Calculated properties

Crystal, Symmetry, Functional, Result
Au2RhSc3, "P4/mmm, #123", r2SCAN, ε2 at 3 eV excluding the intraband (Drude) term 6.8; ε2 at 5 eV excluding the intraband (Drude) term 9.0
Ru3CoZr4, "P4/mmm, #123", r2SCAN, ε2 at 3 eV excluding the intraband (Drude) term 20; ε2 at 5 eV excluding the intraband (Drude) term 13
Al5ZrY4, "P4/mmm, #123", r2SCAN, ε2 at 0.5 eV excluding the intraband (Drude) term 19; ε2 at 0.75 eV excluding the intraband (Drude) term 20; ε2 at 1 eV excluding the intraband (Drude) term 25; ε2 at 1.25 eV excluding the intraband (Drude) term 30; ε2 at 1.5 eV excluding the intraband (Drude) term 35; ε2 at 2 eV excluding the intraband (Drude) term 29
Y3Sc4Rh4, Immm, r2SCAN, ε2 at 0.5 eV excluding the intraband (Drude) term 59; ε2 at 0.75 eV excluding the intraband (Drude) term 40; ε2 at 1 eV excluding the intraband (Drude) term 34; ε2 at 1.25 eV excluding the intraband (Drude) term 30; ε2 at 1.5 eV excluding the intraband (Drude) term 23; ε2 at 2 eV excluding the intraband (Drude) term 15
Mg8RhBi2, C2/m, r2SCAN, ε2 at 3 eV excluding the intraband (Drude) term 16; ε2 at 5 eV excluding the intraband (Drude) term 4.4
Nb4Ta11B20, "Immm, #71", r2SCAN, ε2 at 3 eV excluding the intraband (Drude) term 15; ε2 at 5 eV excluding the intraband (Drude) term 11
Au2RhHf, "P4/nmm, #129", r2SCAN, ε2 at 0.5 eV excluding the intraband (Drude) term 46; ε2 at 0.75 eV excluding the intraband (Drude) term 31; ε2 at 1 eV excluding the intraband (Drude) term 18; ε2 at 1.25 eV excluding the intraband (Drude) term 16; ε2 at 1.5 eV excluding the intraband (Drude) term 20; ε2 at 2 eV excluding the intraband (Drude) term 15
PtIr4Sc5, "P4/mmm, #123", r2SCAN, ε2 at 3 eV excluding the intraband (Drude) term 6.8; ε2 at 5 eV excluding the intraband (Drude) term 18
Ga2Ni9Co, "P4/mmm, #123", r2SCAN, ε2 at 3 eV excluding the intraband (Drude) term 11; ε2 at 5 eV excluding the intraband (Drude) term 6.0
GaPd2BaSb, "P4/nmm, #129", r2SCAN, ε2 at 0.5 eV excluding the intraband (Drude) term 45; ε2 at 0.75 eV excluding the intraband (Drude) term 48; ε2 at 1 eV excluding the intraband (Drude) term 31; ε2 at 1.25 eV excluding the intraband (Drude) term 22; ε2 at 1.5 eV excluding the intraband (Drude) term 16; ε2 at 2 eV excluding the intraband (Drude) term 8.5
Au2PdSn, P4/mmm, r2SCAN, ε2 at 3 eV excluding the intraband (Drude) term 14; ε2 at 5 eV excluding the intraband (Drude) term 6.8
Y8SbTe4Se3, "R-3m, #166", r2SCAN+rVV10, ε2 at 0.5 eV excluding the intraband (Drude) term 44; ε2 at 0.75 eV excluding the intraband (Drude) term 15; ε2 at 1 eV excluding the intraband (Drude) term 11; ε2 at 1.25 eV excluding the intraband (Drude) term 17; ε2 at 1.5 eV excluding the intraband (Drude) term 11; ε2 at 2 eV excluding the intraband (Drude) term 5.6
AlHf4C2N, "P6_3/mmc, #194", r2SCAN, ε2 at 0.5 eV excluding the intraband (Drude) term 49; ε2 at 0.75 eV excluding the intraband (Drude) term 25; ε2 at 1 eV excluding the intraband (Drude) term 12; ε2 at 1.25 eV excluding the intraband (Drude) term 12; ε2 at 1.5 eV excluding the intraband (Drude) term 13; ε2 at 2 eV excluding the intraband (Drude) term 18
In2Mg2LaSr2, "R-3m, #166", r2SCAN, ε2 at 0.5 eV excluding the intraband (Drude) term 27; ε2 at 0.75 eV excluding the intraband (Drude) term 36; ε2 at 1 eV excluding the intraband (Drude) term 36; ε2 at 1.25 eV excluding the intraband (Drude) term 27; ε2 at 1.5 eV excluding the intraband (Drude) term 20; ε2 at 2 eV excluding the intraband (Drude) term 17
LaAgAl5, P4/mmm, r2SCAN, ε2 at 0.5 eV excluding the intraband (Drude) term 53; ε2 at 0.75 eV excluding the intraband (Drude) term 42; ε2 at 1 eV excluding the intraband (Drude) term 37; ε2 at 1.25 eV excluding the intraband (Drude) term 25; ε2 at 1.5 eV excluding the intraband (Drude) term 24; ε2 at 2 eV excluding the intraband (Drude) term 30
CaAu4Si, Cmcm, r2SCAN, ε2 at 3 eV excluding the intraband (Drude) term 7.8; ε2 at 5 eV excluding the intraband (Drude) term 5.7